{"compound": "TaRhIrPt", "space_group": "Pmmm", "method": "r2SCAN meta-GGA", "bulk elastic modulus [GPa]": 309}
{"compound": "Ra2GeF8", "space_group": "C2/m", "method": "HSE06 hybrid DFT", "computed energy band gap [eV]": 7.98}